- ScAlGe [I4/mmm], substitutional zinc impurity at the germanium site (Zn$_{\mathrm{Ge}}$), 1 in every 10 substituted: BEEF-vdW (remark: doubtful: it includes the strain energy of another functional's geometry) ΔE$_{sub}$ 0.50 eV
- NiAlS$_{2}$ [I$\bar{4}$2d]: PET-OMat-S (machine-learned potential) isotropic shear modulus μ (Hill approximation) 18.52 GPa, Hill Young's modulus E$_{H}$ 51.84 GPa, elastic stiffness constant C$_{11}$ 99.02 GPa, elastic stiffness constant C$_{12}$ 80.34 GPa, elastic stiffness constant C$_{13}$ 77.44 GPa, elastic stiffness constant C$_{33}$ 105.1 GPa
- SrPdIn [Pnma], substitutional cadmium impurity at the palladium site (Cd$_{\mathrm{Pd}}$), 1 in every 8 substituted: DFT (PBEsol) electronic density of states near the Fermi level (within about 0.4 eV) 0.501 states/eV per atom
- ScMnGe [I4/mmm], (001) surface, 20.1 Å film: DFT (PBEsol) electronic density of states near the Fermi level (within about 0.2 eV) 0.832 states/eV per atom, spin polarization near the Fermi level -37.86 %, largest atomic spin magnetic moment 1.900 Bohr magnetons
- chalcopyrite copper gallium diselenide, substitutional aluminum impurity at the gallium site (Al$_{\mathrm{Ga}}$), 1 in every 8 substituted: r2SCAN meta-GGA unit-cell edge length a 5.611 Å, lattice constant c 11.08 Å, mean dopant-site bond length (CN = 4) 2.407 Å, atomic volume change ΔΩ/Ω$_{0}$ -0.117 %
- ordered Mg$_{0.5}$Cd$_{0.25}$Hg$_{0.25}$Se (010) [Cm], thickness t = 8.6 Å: r2SCAN meta-GGA VBM depth below vacuum 6.19 eV
- ordered LaZn$_{2}$Ga$_{0.5}$Al$_{1.5}$ [C222], substitutional yttrium impurity at the lanthanum site (Y$_{\mathrm{La}}$), 1 in every 6 substituted: r2SCAN+SOC electronic density of states near the Fermi level (within about 0.4 eV) 0.280 states/eV per atom
- Co$_{2}$Pt$_{2}$Cu$_{3}$ (100) [C2/m], thickness t = 10.2 Å: r2SCAN meta-GGA surface energy per unit area 2.07 J m⁻²
- K$_{2}$AuAsS$_{4}$ [P2$_{1}$/m], neutral arsenic vacancy (V$_{\mathrm{As}}$), 32-atom cell, μ$_{i}$ = μ$_{i}$(pure element): rev-vdW-DF2 (remark: doubtful: it includes the strain energy of another functional's geometry) energy of formation 1.67 eV
- gallium antimonide (GaSb) [R$\bar{3}$m], neutral gallium on the antimony site (Ga$_{\mathrm{Sb}}$), 28-atom host supercell, Ga-rich regime: HSE06 hybrid DFT (remark: doubtful: it includes the strain energy of another functional's geometry) energy of formation 0.97 eV
- V$_{5}$Cu [C2/m], substitutional silver impurity at the copper site (Ag$_{\mathrm{Cu}}$), 1 in every 4 substituted: r2SCAN meta-GGA unit-cell edge length a 4.328 Å, length of lattice vector b 12.09 Å, lattice constant c 3.025 Å, mean dopant-site bond length (CN = 14) 2.801 Å, atomic volume change ΔΩ/Ω$_{0}$ 1.758 %
- V$_{4}$ZnAlC$_{2}$ (11$\bar{2}$0) [P$\bar{6}$m2], thickness t = 4.3 Å: r2SCAN meta-GGA average nearest-neighbor distance ⟨d$_{NN}$⟩ 2.102 Å, film thickness (nucleus to nucleus) 2.935 Å, shortest nearest-neighbor distance 1.929 Å
- NbW2 [P-3m1], (10-10) surface, 15.6 Å film: rev-vdW-DF2 electronic density of states near the Fermi level (within about 0.2 eV) 0.692 states/eV per atom
- chalcopyrite copper gallium telluride, substitutional silver impurity at the copper site (Ag$_{\mathrm{Cu}}$), Ag doping level: 25%: HSE06 hybrid DFT unit-cell edge length a 6.136 Å, lattice constant c 12.09 Å, mean dopant-site bond length (CN = 4) 2.749 Å, atomic volume change ΔΩ/Ω$_{0}$ 2.901 %
- LaSc3Al8 [Cm]: r2SCAN meta-GGA unit-cell edge length a 9.431 Å, length of lattice vector b 5.445 Å, lattice constant c 9.502 Å
- Te$_{4}$O$_{6}$ClF$_{3}$ [P1]: rev-vdW-DF2 theoretical band gap 2.97 eV